InSb2Te3Se [Pm] / LDA (remark: doubtful: it includes the strain energy of another functional's geometry) / mixing enthalpy with respect to R-3m InSb2Te4 and R-3m InSb2Se4: 7.796 meV/atom